{"compound": "LuNbO4", "space_group": "C2/m", "system": "(001) surface, 6.7 Å film", "method": "DFT-HSE06", "calculated smallest direct gap [eV]": 5.503}
{"compound": "MgScHfFe", "space_group": "P4mm, #99", "system": "neutral magnesium vacancy, 32-atom cell, from the pure elements", "method": "DFT-HSE06", "remark": "doubtful: it includes the strain energy of another functional's geometry", "defect formation energy [eV]": -0.67}